{"compound": "MgSe2(100) [Pa-3] on a MgH2(100) [P42/mnm] substrate", "method": "r2SCAN+rVV10 with HSE06 band edges", "hole barrier from MgSe2 into MgH2 [eV]": 1.98, "electron barrier from MgH2 into MgSe2 [eV]": -0.24}